Simulation summary

a Si dangling bond (backed by three Si) near the interface of Al2O3 on Si(001), 0.5 Å into the Si from interface 2, the lower (001) face of Si against Al2O3, total charge 0, reaction: Si• + NH3 → Si-NH2 + H by LC-ωPBE (remark: one path at one site in one model; the bonds that change differ from those named; the end is hardly a minimum; the products have a lower arrangement; not checked against measurements) => energy of the final state with respect to the neutral dangling bond plus free NH3 0.76 eV